Simulation summary

[PBEsol] stannite-type copper cadmium tin selenide, Mn atom occupying a Sn lattice site, 1 in 4: net spin moment of the cell = 2.976 μB, largest spin moment on one atom = 3.496 μB
[AM05] AlAuHf [#216], neutral Hf antisite on the Al site, 48-atom cell: net spin moment of the cell = 0.973 μB, largest spin moment on one atom = 0.334 μB